First-principles data

A Zn atom (bonded to 4 O; 3.51 Å from the defect) at interstitial H (charge -1; as H on metal; nearest metals In at 1.9 Å, In at 2.0 Å, Zn at 2.2 Å, Ga at 3.2 Å and Zn at 3.3 Å) in low-density a-InGaZnO4 model with ρ = 5.53 g·cm⁻³ was studied in HSE06 on r2SCAN geometries (remark: such values missed their lab check; a learned potential made the glass; usually not the lowest form at this charge), where its C_Q (e²qQ/h) of ⁶⁷Zn equals 14.2 MHz.

Within rev-vdW-DF2, the band of the O-H stretch of weakly hydrogen-bonded OH bonded to Hf and three Mg (2 modes per cell) at the reacting site after the step O-H* + HfCl4 → O-HfCl3* + HCl on hydroxylated MgO(111), with 13.1 bridging OH per nm² (0.9 nm² cell) (remark: such values missed their lab check in r2SCAN+rVV10; the product may have lower forms) is found to have a harmonic freq. (intensity-weighted avg.) of 3552 cm⁻¹.

wurtzite Al0.75Sc0.25N in which Hf replaces 4.17% of the cations and C replaces 4.17% of the anions (zero stress, one Al34Sc12Hf2C2N46 special quasirandom structure (SQS)) was studied in r²SCAN (remark: the same calculation in r2SCAN+rVV10 missed its lab check), where its thickness coupling coefficient kt² equals 17.7 %.

Within r2SCAN+rVV10, a free-standing (211) film of 2 cation layers cut from antipolar orthorhombic (Pbca) Hf0.5Zr0.5O2 (indexed on a 10.0 × 5.2 × 5.1 Å cell, Hf and Zr in alternate planes, bare) (remark: not checked against measurements; it may have no barrier to the lower form; only metastable) is found to have a mean QTAIM charge of the cations in cation plane 1 from the surface with the higher vacuum level of 2.64 e and a mean QTAIM charge of the cations in cation plane 2 from the surface with the higher vacuum level of 2.64 e.

Within r2SCAN + a Boltzmann size-effect model, B20 CoSi (P213) ((110) top surface, current along [001], single crystal with fully diffuse surfaces) (remark: not checked against measurements; its bulk resistivity comes from a calculation that missed its lab check; leaves out conduction by topological surface states) is found to have a resistivity at 295 K for a film thickness of 5 nm of 200 μΩ·cm, a resistivity at 295 K for a film thickness of 10 nm of 147 μΩ·cm and a resistivity at 295 K for a film thickness of 20 nm of 114 μΩ·cm.

Randomly distributed substitutional Si on Ta sites in TaSi2 (P6222) (5.8 defects per 100 lattice sites, i.e. 17% of the Ta sublattice, static lattice, directionally averaged) was studied in LDA + Kubo-Greenwood on PBEsol geometries (remark: not checked against measurements; many defects may have changed form on relaxing), where its residual resistivity ρ_0 equals 163 μΩ·cm and its residual resistivity per unit defect concentration equals 28 μΩ cm per % of sites.

gamma-MoC (P-6m2) was studied in rev-vdW-DF2 (remark: not checked against measurements), where its enthalpy of formation at 298 K (harmonic approximation) equals -0.223 eV per atom.

Within scalar-relativistic ωB97M-V, a free pair of neutral aluminum and iron atoms (lowest-energy state found, separate α and β spatial orbitals) (remark: unlike r2SCAN's) is found to have a N_α − N_β at R = 1.2 Å of 1 and a N_α − N_β at R = 1.3 Å of 1.

the gas-phase dissociative electron attachment e⁻ + InH(NEtMe) → InH + NEtMe⁻ was studied in ωB97M-V//ωB97X-D3(BJ) (remark: not checked against measurements), where its thermodynamic threshold (T = 0 K) equals 0.48 eV.

Within r2SCAN+rVV10, F/h-BN (one atom on a free-standing monolayer with a single B vacancy) (in its as-landed position) is found to have a maximum guest harmonic frequency in the rigid-sheet approximation of 668 cm⁻¹, a 2nd highest harmonic vibrational frequency of the guest (sheet fixed) of 279 cm⁻¹ and a 3rd highest harmonic normal-mode frequency of the guest with all host atoms frozen of 190 cm⁻¹.

Within ωB97X-D3(BJ), the transition structure of the gas-phase MoCl5 + SiH(OSiH3)3 → Mo(Si(OSiH3)3)Cl4 + HCl reaction (doublet path; second reactant: a molecular model of a hydride; surface modeled: silica) (remark: another of the model's groups binds in the highest saddle, which may lie too low) is found to have a bond-forming H···Cl distance of 1.50 angstrom and a forming-bond H-Cl Mayer BO of 0.45.

Within PBE0-D3(BJ), the gas-phase reaction Cd(OEt)2 → Cd(OH)(OEt) + C2H4 (remark: not checked against measurements) is found to have a single-step enthalpy barrier at 298 K of 229.7 kJ mol⁻¹ and a single-step entropy of activation, ΔS‡, at 298 K and 1 bar of 12 J/(mol K).

Tetrakis(dimethylamido)hafnium adsorbed on a full inhibitor layer of benzotriazole (bound by benzotriazole → C6H5N3*; 1.9 per nm²) on clean (0001) facet of Ru (1.57 nm² of surface per supercell) was studied in optB88-vdW//r2SCAN+rVV10 (remark: not checked against measurements), where its energy of molecular adsorption, with negative values meaning bound equals -1.30 eV.

the gas-phase ion-pair formation e⁻ + AlMeI2 → AlMeI⁺ + I⁻ + e⁻ was studied in r2SCAN-D4//ωB97X-D3(BJ) (remark: not checked against measurements), where its thermodynamic threshold (T = 0 K) equals 7.27 eV.

Within GGA-PBEsol, the band of the O-H stretch of OH bonded to two Al (one mode per cell) at the reacting site after the step O-H* + MoOCl4 → O-MoOCl3* + HCl on hydroxylated α-Al2O3(0001) surface with 15.3 bridging OH groups per nm² (computational cell 1.4 nm² in area) (remark: the product may have lower forms) is found to have a d_avg of the bonds involved in the stretching mode of 0.970 angstrom.

Within r²SCAN, Zr2PdH2 (I4/mmm) (DFT-r2SCAN optimised crystal structure) is found to have an average carrier speed at the Fermi level of 4.53 ×10⁵ m/s.